Formula	Symmetry	System	Theory	Distance from the Cu atom to its nearest neighbour, O (charge -2) [Å]	Displacement of the Cu atom from the lattice site (charge -2) [Å]
Aurivillius-phase SrBi2Ta2O9	Cmc2_1, orthorhombic	Cu atom occupying a Bi lattice site	DFT (r2SCAN)	1.98	0.75